r2SCAN+D4 gives rhombohedral LaAg₂Zn (R3̄m, No. 166) a formation energy of -0.21 eV per atom.
r2SCAN+rVV10 gives tetragonal RuCu₂Al₃ (P4/mmm, No. 123) a formation energy of -0.46 eV per atom.
r2SCAN+rVV10 gives a 2D slab of orthorhombic TlCrO₂Cl₂ (Pmm2, No. 25) (1 layer) a formation energy of -1.37 eV per atom.
DFT-PBEsol predicts that monoclinic NbMoAs₂ (Pc, No. 7) has a formation energy of -0.50 eV per atom.